NH2/NH-terminated β-Si3N4(0001) (6.0 NH2 nm⁻², 6.0 NH nm⁻²), band of the antisymmetric C-H stretch of CH3 bonded to N (the higher in wavenumber of 2 such; one mode per cell) at the reacting site after the step N-H* + Hf(NEtMe)4 → N-Hf(NEtMe)3* + HNEtMe, cell area 1.5 nm²
functional: r²SCAN+rVV10
remark: the product may have lower forms
avg. bond length (stretching bonds): 1.096 Å
interatomic force constant along the bond axis, from the Cartesian Hessian: 28.9 eV/Å²

Hf3AlN in No. 63, r2SCAN-relaxed structure, a < c < b
functional: r²SCAN with spin–orbit coupling
⟨vF⟩: 4.76 ×10⁵ m/s

Te_S in free-standing monolayer 2H-WS2
functional: dielectric-dependent range-separated hybrid r²SCAN
equilibrium charge state at midgap: 0.00 e
sole stable charge state: 0.00 e

monoclinic Ga2O3, Co_Ga, charge -1, spin 3/2, on the Ga site with 6 O at a mean 2.00 Å, about Cs symmetry, nucleus: O with 2 Ga at 1.80 to 1.89 Å and 1 Co at 2.05 Å, 2.05 Å from the atom with the most spin, mean of 2 alike
functional: r²SCAN on HSE06 geometries
net unpaired spin inside the atomic Voronoi polyhedron: 0.052 electrons

the aqueous cleavage of the Ge-O bond of GeCl3-OGeH3 (a cluster model of GeO2) by F⁻, 3 further explicit waters, etchant at 1 mol/L, associative path
functional: ωB97M-V/SMD//B3LYP-D4
remark: this method missed its lab check
relative electronic energy of intermediate 3 (adduct, separated reactants as zero): -94.1 kJ/mol
electronic energy of the fourth transition state (Ge–O bond breaking) with respect to the isolated reactants: -65.1 kJ/mol
electronic energy of the exit-channel complex relative to the separated-reactant asymptote: -77.7 kJ/mol

amorphous SiO2 surface with an OH density of 4.1 nm⁻², reaction O-Si(SiCl3)Cl2* + H2O → O-Si(SiCl3)Cl(OH)* + HCl (co-reactant's ligand exchange; following O-H* + Si2Cl6 → O-Si(SiCl3)Cl2* + HCl; the grafted Si is bonded to one O of the surface; SiCl3 = trichlorosilyl), 1.45 nm² surface cell
functional: RPBE//r²SCAN+rVV10
remark: not checked against measurements; one patch of a glass that a learned potential made
reactant adsorption energy (negative if bound): -0.19 eV
reaction energy from separated reactants to separated products: -0.16 eV
reaction energy from separated reactants to adsorbed products, before desorption: -0.24 eV
E_des of the gaseous product: 0.08 eV

wurtzite GaN, Mo_i, spin-polarized, total moment 3 μB at charge state +3 and 2 μB at charge state +2
functional: HISS
remark: such barriers missed their lab check, and real ones can be far lower
Marcus activation energy for electron capture by the defect in charge state +3: 0.57 eV
classical hole capture barrier at charge +2 from the configuration coordinate diagram: 0.55 eV
Marcus barrier height for hole trapping at the defect with charge +2: 0.47 eV

gaseous AlH(SMe), name: hydrido(methanethiolato)aluminium
functional: PBE0-D3(BJ)//ωB97X-D3(BJ)
remark: not checked against measurements
vertical ionization energy: 7.76 eV
ionization energy (adiabatic): 7.00 eV
EA_vert: 1.01 eV
EA (adiabatic): 1.43 eV
anion vertical detachment energy: 1.71 eV